Calculations on a (10-10) thin film of ZnSe (about 10 Å thick, with tellurium in place of the outermost selenium) with DFT (LDA) yield an ionization potential of 5.21 eV.